Calculated properties

According to r²SCAN with the gap of HSE06, with independent particles, wulfenite (PbMoO4) (I41/a) has a maximum principal index of refraction at λ = 450 nm of 2.49. At the r²SCAN with the gap of HSE06, with independent particles level, hexagonal perovskite Ba$_5$Nb$_4$O$_{15}$ shows a maximum principal index of refraction at λ = 450 nm of 2.26. At the r²SCAN with the gap of HSE06, with independent particles level, NbSbO4 (Pna21) shows a maximum principal index of refraction at λ = 450 nm of 2.52.